Calculations on Al2 Bi1 La1 O6 [P4/mmm] with r2SCAN+rVV10 (remark: doubtful: it includes the strain energy of another functional's geometry) yield a formation energy of -3.06 eV/atom.